{"compound": "NiGa2S4", "space_group": "C2/m", "system": "-3% uniaxial strain along [010]", "method": "OFR2", "magnetic moment per atom [Bohr magnetons per atom]": 0.00}
{"compound": "CaCdCu4O6", "space_group": "Pmm2", "system": "-3% biaxial strain in the (100) plane", "method": "r2SCAN", "remark": "doubtful: two programs disagree under PBEsol", "average distance from each atom to its closest neighbor [Å]": 1.922, "minimum distance from Cu to its nearest neighbors [Å]": 1.851}